DFT results

[HSE] molybdenum ruthenium silicide MoRu2Si (space group P4/mmm, No. 123), neutral antisite Mo on the Si sublattice, calculated in a cell of 32 atoms: near-Fermi-level density of states (DOS, window half-width ≈ 0.4 eV) = 0.407 states/eV per atom
[r²SCAN] VNi5 (space group C2/m), (110) surface, 12.5 Å film: surface energy σ = 2.84 J/m²
[HSE] Sc5AlN6 (space group P-3m1), neutral N vacancy (site 3 of 3), 48-atom cell: computed HOMO-LUMO gap = 0.000 eV
[GGA-PBEsol] (100) intermetallic Nb2Fe surface (space group I4/mmm, No. 139), d_slab = 6.2 Å: surface energy σ = 2.76 J/m²
[HSE] strontium technetium oxide SrTcO3 (space group C2/m, No. 12), (001)-oriented surface, d_slab = 8.2 Å: electron affinity = 3.39 eV
[r²SCAN+SOC] Ti2HfNb2C5 (space group R3m), neutral Hf vacancy, 40-atom cell, from the pure elements (remark: doubtful: the cell's symmetry or starting geometry may have kept it from a lower structure): formation energy E_f = 7.71 eV
[HSE] SrCa2PbTe4 (space group P2/m), neutral H interstitial, 32-atom cell (remark: doubtful): computed largest Eg near the Fermi energy = 0.967 eV
[HISS] (10-10) intermetallic Ba2SrAu6 surface (space group P6/mmm, No. 191), d_slab = 14.3 Å: computed band gap = 0.00 eV